Within HISS, the La_Hf–Zr_Hf pair in monoclinic HfO2 (P21/c) (net magnetization 1 μB (q = 0), 0 μB (q = -1)) (remark: the host also self-traps holes; such barriers missed their lab check, and real ones can be far lower) is found to have a classical activation energy for hole capture at charge -1, from the CC diagram of 0.00 eV and a non-radiative hole-capture barrier by Marcus theory, starting from charge state -1 of 0.02 eV.